In₂Ni₃ (P6₃/mmc) | derived from the RPA on formation and cohesion (on PBEsol's orbitals) | E_form(RPA) of the compound, normalized to one In atom: -0.41 eV